First-principles data

When AlGaN2 [R3m] is calculated with PBEsol on HSE06 bands + spin-orbit coupling, the hole mobility in the ab plane at 300 K is 83.69 cm² V⁻¹ s⁻¹, the mobility of holes in the c direction at 300 K is 16.04 cm² V⁻¹ s⁻¹, the mean mobility of holes parallel to the strained plane at 300 K is 83.69 cm² V⁻¹ s⁻¹ and the μh,⊥ (⊥ to strained plane, T = 300 K) is 16.04 cm² V⁻¹ s⁻¹. Experiment gives Al0.5Ga0.5N (alloy, wurtzite, P63mc) a hole mobility of 2.7 cm²/(V s) (film, 2.2e+17 carriers per cm³, p-type, Mg-doped, on AlN/sapphire template).